formula; symmetry; theory; result
C22H18N4O6; P-1, No. 2; r2SCAN+rVV10 shifted to the HSE06 gap; "refractive index at long wavelengths 1.90; electronic permittivity 3.63; refractive index at 589 nm 2.01; birefringence at long wavelengths 0.642; birefringence at 589 nm 0.803; Abbe number 9.2"
Na3MnTi2Te6; C2/m, No. 12; r2SCAN+rVV10 shifted to the HSE06 gap; "refractive index at long wavelengths 3.58; electronic permittivity 12.8; refractive index at 589 nm 3.09; birefringence at long wavelengths 0.975; birefringence at 589 nm 0.120; onset of direct absorption at 1 per μm 0.69 eV"
Sr4Nb2O9; P1; r2SCAN shifted to the HSE06 gap; "refractive index at long wavelengths 2.02; electronic permittivity 4.08; refractive index at 589 nm 2.07; birefringence at long wavelengths 0.049; birefringence at 589 nm 0.053; Abbe number 28"
SnClF; Pnma, No. 62; r2SCAN+rVV10 shifted to the HSE06 gap; "refractive index at long wavelengths 2.00; electronic permittivity 3.99; refractive index at 589 nm 2.06; birefringence at long wavelengths 0.103; birefringence at 589 nm 0.119; Abbe number 21"
Ba2AcSbO6; R-3, No. 148; r2SCAN shifted to the HSE06 gap; "refractive index at long wavelengths 1.93; electronic permittivity 3.74; refractive index at 589 nm 1.96; birefringence at long wavelengths 0.023; birefringence at 589 nm 0.025; Abbe number 43"
C5H7N9; Pc; r2SCAN+rVV10 shifted to the HSE06 gap; "refractive index at long wavelengths 1.73; electronic permittivity 3.01; refractive index at 589 nm 1.77; birefringence at long wavelengths 0.443; birefringence at 589 nm 0.478; Abbe number 29"
KCe2CuS4; Cmcm; r2SCAN shifted to the HSE06 gap; "refractive index at long wavelengths 2.24; electronic permittivity 5.00; refractive index at 589 nm 2.37; birefringence at long wavelengths 0.114; birefringence at 589 nm 0.127; onset of direct absorption at 1 per μm 2.73 eV"
Rb6H5Cl; C2/m; r2SCAN+rVV10 shifted to the HSE06 gap; "refractive index at long wavelengths 1.60; electronic permittivity 2.54; refractive index at 589 nm 1.64; birefringence at long wavelengths 0.001; birefringence at 589 nm 0.001; Abbe number 20"
CaRuO4; I41/amd; r2SCAN shifted to the HSE06 gap; "refractive index at long wavelengths 2.11; electronic permittivity 4.47; refractive index at 589 nm 2.27; birefringence at long wavelengths 0.182; birefringence at 589 nm 0.194; onset of direct absorption at 1 per μm 2.65 eV"
NaLi2AsF6; R3, No. 146; r2SCAN shifted to the HSE06 gap; "refractive index at long wavelengths 1.53; electronic permittivity 2.34; refractive index at 589 nm 1.55; birefringence at long wavelengths 0.056; birefringence at 589 nm 0.062; Abbe number 46"
BaSr2PbS4; Imma; r2SCAN shifted to the HSE06 gap + SOC; "refractive index at long wavelengths 2.38; electronic permittivity 5.68; refractive index at 589 nm 2.56; birefringence at long wavelengths 0.012; birefringence at 589 nm 0.023; Abbe number 8.9"
PrNdS2F2; P4mm, No. 99; r2SCAN shifted to the HSE06 gap; "refractive index at long wavelengths 2.30; electronic permittivity 5.31; refractive index at 589 nm 2.41; birefringence at long wavelengths 0.166; birefringence at 589 nm 0.220; onset of direct absorption at 1 per μm 2.64 eV"
NaAgZrS3; P21/m; r2SCAN shifted to the HSE06 gap; "refractive index at long wavelengths 2.50; electronic permittivity 6.25; refractive index at 589 nm 2.75; birefringence at long wavelengths 0.260; birefringence at 589 nm 0.359; onset of direct absorption at 1 per μm 2.42 eV"
Ag2V3PoS6; P-62m, No. 189; r2SCAN shifted to the HSE06 gap; "refractive index at long wavelengths 4.13; electronic permittivity 17.0; refractive index at 589 nm 4.16; birefringence at long wavelengths 0.116; birefringence at 589 nm 1.531; onset of direct absorption at 1 per μm 0.77 eV"
C16H19BrFeO3; P2_1, No. 4; r2SCAN+rVV10 shifted to the HSE06 gap; "refractive index at long wavelengths 1.69; electronic permittivity 2.86; refractive index at 589 nm 1.71; birefringence at long wavelengths 0.058; birefringence at 589 nm 0.068; Abbe number 44"
Rb5AtCl4; C2/m, No. 12; r2SCAN+rVV10 shifted to the HSE06 gap; "refractive index at long wavelengths 1.62; electronic permittivity 2.61; refractive index at 589 nm 1.64; birefringence at long wavelengths 0.005; birefringence at 589 nm 0.006; Abbe number 35"